crystal	symmetry	case	functional	remark	maximum zone-center phonon frequency (no LO-TO splitting) [cm⁻¹]
SrPbTi2O6	P4/mmm	(001) in-plane biaxial strain of +1.5%	GGA-PBEsol	without LO-TO splitting	745